Simulation summary

gaseous LaCl2(NHtBu), name: (tert-butylamido)dichlorolanthanum by ωB97M-V without VV10//ωB97X-D3(BJ) → dipole moment 4.44 D
gaseous ReCl4I by ωB97X-D3(BJ) → dipole moment 1.36 D
gaseous W(vtms)(CO)4, name: tetracarbonyl(vinyltrimethylsilane)tungsten by ωB97M-V without VV10//ωB97X-D3(BJ) → dipole moment 4.86 D
gaseous Hf(CH3O)3F by ωB97X-D3(BJ) → dipole moment 2.87 D
gaseous W(CH3)5I by ωB97X-D3(BJ) → dipole moment 2.06 D
gaseous Ti(OH)3Cl by ωB97X-D3(BJ) → dipole moment 3.62 D
gaseous Mo(CO)5(thf), name: pentacarbonyl(tetrahydrofuran)molybdenum by ωB97M-V without VV10//ωB97X-D3(BJ) → dipole moment 7.25 D
gaseous Cr(C6H9)(C5H5)(CO)2 (C6H9 has SMILES C1=CCCC[CH-]1), from the crystal, s.g. P21/c, 4 f.u./primitive cell by rev-vdW-DF2 → dipole moment 3.99 D, lowest harmonic wavenumber 39 cm-1, mean Cr-C bond length 2.124 Å